Simulation summary

InGaZnO4 with an amorphous structure, Ga atom (bonded to 4 O; 2.24 Å from the defect) at an O vacancy holding one H (charge +1; as H on metal; the missing O was bonded to 3 In and 1 Ga; nearest metals In at 2.1 Å, In at 2.2 Å, Ga at 2.3 Å, In at 2.3 Å and Ga at 3.3 Å) / LAK on r2SCAN geometries (remark: such values missed their lab check; a learned potential made the glass) / quadrupole coupling C_Q of ⁷¹Ga: -23.7 MHz
dissociation of adsorbed AlBrI into adsorbed AlI and Br on the Al/Sc-terminated Al3Sc(111) surface / rev-vdW-DF2 (remark: this method missed its lab check) / activation barrier from the adsorbed reactant: 0.16 eV
decomposition of surface-bound MoF6 to surface-bound MoF5 and F on Mo(110) with 23.2 coadsorbed B atoms per nm², in-plane cell area 1.12 nm² / r2SCAN+rVV10//rev-vdW-DF2 (remark: the same calculation in rev-vdW-DF2 missed its lab check on clean surfaces' barriers; only an estimate, as no saddle converged) / energy of the transition state relative to the gas-phase reactant: -0.95 eV
otherwise H-saturated Si(110), reaction SiH3* + H* → SiH2* + H2(g) (elimination from an adsorbed fragment; the group's H leaves with the other site's H) at two bonded surface atoms (Si-SiH3 and Si-H), A = 1.25 nm² per surface cell / r2SCAN+rVV10 / H-H distance at the transition state (a bond that the reaction forms): 0.82 Å / Si-H distance at the transition state (a bond that the reaction breaks, shorter of two): 2.14 Å / Si-H distance at the transition state (a bond that the reaction breaks, longer of two): 2.24 Å / lower bound on the transition state's imaginary frequency: 311 cm-1